DFT results

Crystal & Space group & Case & Theory & Remark & Result \\
\hline
non-crystalline In-Ga oxide of metal composition In:Ga = 1:2 & - & O atom (bonded to 1 In and 2 Ga; 3.19 Å from the defect) at an O vacancy (charge +2; the missing O was bonded to 1 In and 2 Ga; nearest metals Ga at 2.1 Å, In at 2.1 Å, Ga at 2.2 Å, Ga at 2.6 Å and Ga at 3.4 Å) & HSE06 on r2SCAN geometries & such values missed their lab check; a learned potential made the glass; includes a lasting rearrangement of the glass & ¹⁷O NMR quadrupolar coupling parameter C_Q 4.66 MHz \\
the reaction SiH3OCH(CH2N(CH3)2)(CH3)* → SiH2OCH(CH2N(CH3)2)(CH3)* + H* on Ni/Si-terminated NiSi(010) (axes b < a < c) & - & - & harmonic transition-state theory on RPBE//rev-vdW-DF2 & it probably has a faster way to split; the reactant is unbound in this method, so this means little & log10 k_fwd (s⁻¹) at 200 °C 12.7; log10 k_fwd (s⁻¹) at 300 °C 12.8; log10 k_fwd (s⁻¹) at 400 °C 12.9 \\
CH3Cl adsorbed on Ru(0001) & - & - & RPBE//rev-vdW-DF2 & the same calculation in rev-vdW-DF2 missed its lab check & binding energy to the surface (negative if bound) 0.01 eV; formation energy (gas-phase references: CH4, HCl, H2) 0.95 eV \\
intermetallic Al3Sc & Pm-3m & zirconium on a scandium site at an antiphase domain boundary lying on (111), with a shift of 1/2[1-10] & RPBE on r2SCAN geometries & not checked against measurements & ΔE_seg (site adjacent to the fault plane, nearest position, negative = segregation favored) -0.071 eV \\
wurtzite AlN containing 16.7 at.% lanthanum relative to total cations & - & stress-free, one quasi-random Al40La8N48 cell, uniform polarization reversal through the layered hexagonal structure & r2SCAN+rVV10 & - & average relative displacement of anions and cations on polarization reversal 1.221 Å; effective charge of an anion over its travel -2.96 e \\
nitrogen substituting for oxygen in amorphous indium gallium zinc oxide (In:Ga:Zn = 3:1:2) & - & at an O site originally bonded to In at 2.03 Å, In at 2.05 Å, In at 2.08 Å, Fermi level at the conduction band minimum, against ½N2 and ½O2 & r2SCAN meta-GGA & a learned potential made the glass; not checked against measurements, and a related check on crystals missed; one site in one model; the holes would rather be in the valence band & defect formation energy, q = +1 6.24 eV \\
amorphous phase of In-Ga-Zn-O with 4:1:1 cation stoichiometry & - & O atom (bonded to 1 In, 1 Ga and 2 Zn; 3.80 Å from the defect) at an O vacancy holding one H (charge +1; as H on metal; the missing O was bonded to 2 In, 1 Ga and 1 Zn; nearest metals In at 2.1 Å, Ga at 2.1 Å, In at 2.2 Å, Zn at 2.4 Å and Zn at 3.4 Å) & r2SCAN meta-GGA & such values missed their lab check; a learned potential made the glass & ¹⁷O NMR quadrupolar coupling parameter C_Q 2.25 MHz; EFG asymmetry parameter η 0.15 \\
a free-standing (100) film of 3 cation layers cut from polar orthorhombic (Pca21) ZrO2 & - & polar axis c, bare & r2SCAN+rVV10 & not checked against measurements; the film left that phase as it relaxed, and what it became depends on the search & mean d(M–O_2c) at the surface 2.02 Å; ⟨q_Bader⟩ of surface O_2c -1.27 e; mean d(M–O_4c) at the surface 2.26 Å; ⟨q_Bader⟩ of surface O_4c -1.33 e \\